First-principles data

Mg2CdZn3Se6 (P3m1) / PBEsol / formation energy: -0.81 eV per atom